When gaseous SnMe2I (name: iododimethyltin) is calculated with binary-encounter-Bethe (BEB) theory on G0W0 levels//ωB97X-D3(BJ) (remark: not checked against measurements), the electron energy at the peak of the ionisation cross section is 58 eV.
When a B atom (bonded to 3 F, and to O of the surface) of intact adsorbed BF3 on bare anatase TiO2(101) (coverage 0.86 per nm²) is calculated with HSE06 ΔSCF on r²SCAN+rVV10 geometries (remark: its lab check passed, but had no case like this), the B 1s binding energy (referenced to the vacuum level of the adsorbate-free surface, calibrated to one measured line) is 199.00 eV.
We ran ωB97M-V//r²SCAN+rVV10 on the SiHCl3/GaAs(110) adsorption system with a bare substrate (coverage 0.74 per nm², intact) (remark: the same calculation in r2SCAN+rVV10 missed its lab check; at best metastable, as a reacted form is lower in r2SCAN+rVV10) and found that its E_slab+ads − E_slab − E_ads,free is -0.60 eV.
We ran r²SCAN+rVV10 on H-adsorbed cubic TaN(100) (θ = 7.8 H/nm², initially adsorbate-free surface) (0.77 nm² cell) (remark: a rebuilt layer, which a real surface needn't reach; r2SCAN+rVV10's magnetism here may be an artefact; the starting surface has a lower form) and found that its mean Bader charge before the modification, lifted surface N bonded to 2 H of the added atoms is -1.78 e, its mean Bader charge on the modified surface, lifted N bonded to 2 added H is -1.35 e, its mean d(N–Ta) of intact back bonds before modification (lifted surface N bearing 2 added H) is 2.277 angstrom and its average post-modification N–Ta bond distance over the unbroken backbonds of lifted surface N coordinated to 2 added H is 2.171 angstrom.
When the V_W-H_i associate in 2H-tungsten disulfide (2H polytype, at the measured lattice, charge -1, Cs symmetry, local vibrational mode: the highest of 3, mainly a stretch of S-H) is calculated with r2SCAN (remark: the ground state's spin is unsure), the Δω_harm (H→D at the defect) is -725.2 1/cm, the harmonic frequency ratio r = ω(H)/ω(D) for deuterium substitution of the defect's hydrogen is 1.393 and the harmonic frequency shift Δω for ³⁴S substituting for one ³²S at a distance of 1.35 Å from the defect's hydrogen is -2.2 1/cm.
We ran binary-encounter-Bethe (BEB) theory on G0W0 levels//ωB97X-D3(BJ) on gaseous Si(OH)(OMe)3 (name: hydroxytrimethoxysilane) (remark: not checked against measurements) and found that its electron-impact total ionization cross section (TICS) at 100 eV is 18.5 Å², its electron-impact total ionization cross section (TICS) at 200 eV is 15.3 Å², its electron-impact total ionization cross section (TICS) at 500 eV is 9.29 Å² and its electron-impact total ionization cross section (TICS) at 1000 eV is 5.70 Å².
We ran r²SCAN with half a core hole on an O atom (neighbours Zn at 1.89 Å (which has 4 O), Zn at 1.90 Å (4 O), In at 2.19 Å (5 O); 3.12 Å from the defect) at an O vacancy (charge 0; the missing O was bonded to 2 In and 2 Zn; nearest metals Zn at 1.5 Å, Zn at 1.6 Å, In at 2.3 Å, In at 2.6 Å and Zn at 2.9 Å) in indium zinc oxide (amorphous, 1 In per 2 Zn) (1 eV broadening, energy scale calibrated to ZnO's measured peak) (remark: such values missed their lab check; a learned potential made the glass) and found that its oxygen K-edge XAS onset (0.25 Mb cross-section threshold) is 531.00 eV, its normalized first moment of the O K-edge XAS spectrum over 528–548 eV is 538.40 eV, its O K-edge XANES peak energy (peak 1 of 3) is 533.6 eV, its E_peak (O K-edge XAS, 2nd of 3 peaks) is 538.9 eV and its oxygen K-edge NEXAFS peak position (3rd peak out of 3) is 543.1 eV.
We ran PBEsol on Ca/Zr co-doped BaTiO3 perovskite (2 Ca replacing Ba and 2 Zr replacing Ti per 8 f.u.) (one quasi-random cell, stress-free, space group Cm, pseudocubic axes a ≤ b ≤ c) (remark: not checked against measurements; the cell is polar, so this may be a frozen ferroelectric's response; its symmetry isn't settled; includes local shifts around the defects) and found that its ionic polarization P_ion (nominal charges) is 33.1 μC cm⁻².
When the etch step (*Ge)(*Si)SiF2 + HF(g) + H2O(g) → (*Ge)SiF3 + *SiH + H2O(g) (HF breaking the Si-Si back bond, with H2O as the proton's relay; once the site has reacted with 1 HF) on hydrogen-passivated Si0.5Ge0.5(100)-2×1 surface with a single H bonded to every dimer atom (at the Si that starts bonded to F at 1.60, F at 1.61, Si at 2.35 and Ge at 2.39 Å, whose 2.35 Å bond breaks, 1.22 nm² cell) is calculated with r²SCAN+rVV10 (remark: its k-points omit Γ, so the gap may be too wide; one random arrangement of the alloy), the vacuum-referenced energy of the slab's lowest unoccupied state after reaction and desorption of any volatile product is -3.53 eV.
We ran r²SCAN+rVV10//rev-vdW-DF2 on the dissociation of adsorbed NH3 into adsorbed NH2 and H on Rh(211) at an EtCp precoverage of 1.7 nm⁻² (1.78 nm² cell) (remark: the same calculation in rev-vdW-DF2 missed its lab check on clean surfaces' barriers; the slab's lower magnetic state isn't used) and found that its forward barrier Ea,fwd, referenced to the adsorbed reactant is 0.93 eV and its reverse activation energy relative to the separately adsorbed products is 1.43 eV.
When the H-transfer step from adsorbed CHC(O)CHC(CH)O to the Ir(100) surface, CHC(O)CHC(CH)O* → CHC(O)CC(CH)O* + H* is calculated with RPBE//rev-vdW-DF2 (remark: the barrier may be far too high, as the top wasn't joined to the reactant; no saddle, as the path falls straight to the products), the peak energy of the proposed reaction pathway with respect to the adsorbed reactant is 0.19 eV.
When interstitial O diffusion in hexagonal zirconium diboride in P6/mmm (at the highest saddle for diffusion within the (001) plane, O next to 2 B) is calculated with r2SCAN, the lower local-mode energy ħω_⊥ of oxygen transverse to the path (frozen host) is 87 meV and the higher vibrational energy ħω of O perpendicular to the migration path (host atoms fixed) is 101 meV.